In4 P4 Se1 Zn1 (space group R3m) | r²SCAN | cell volume per atom 25.3 Å^3/atom
Ta-Ru-Cu compound Ta3Ru4Cu (space group Pmmm), +4.5% axial strain in the [001] direction | r2SCAN+SOC | cell volume per atom 15.3 Å^3/atom
F4 La2 Se2 Sr1 (space group I4/mmm) | r2SCAN+D3(BJ) | cell volume per atom 18.9 Å^3/atom
ordered BaZr0.5Hf0.5O3 (space group P4/mmm) | MACE-MPA-0 (machine-learned potential) | cell volume per atom 15.1 Å^3/atom
SrCu2S2 (strontium copper sulfide) (space group I4/mmm) | r²SCAN | cell volume per atom 17.8 Å^3/atom
ordered Ba0.5Sr0.5Ga2 (space group P6/mmm) | PBEsol | cell volume per atom 26.4 Å^3/atom
Ba-Cd-Au-Ga compound BaCdAu2Ga (space group I-4m2) | PET-OMat-S (machine-learned potential) | cell volume per atom 25.6 Å^3/atom
V-Ni-Al compound VNi2Al3 (space group P4/mmm) | optB88-vdW | cell volume per atom 12.8 Å^3/atom
ordered Mg0.25Hg0.5Zn0.25Te0.75S0.25 (space group Cm) | PBEsol | cell volume per atom 29.8 Å^3/atom
Pb2GaNbO6 (lead gallium niobium oxide) (space group P4/mmm) | BEEF-vdW | cell volume per atom 13.1 Å^3/atom
Ti2RhC (titanium rhodium carbide) (space group P63/mmc) | r²SCAN | cell volume per atom 12.7 Å^3/atom
K2OsO2BrCl3 (space group Fmm2) | r2SCAN+D3(BJ)-ATM | cell volume per atom 23.8 Å^3/atom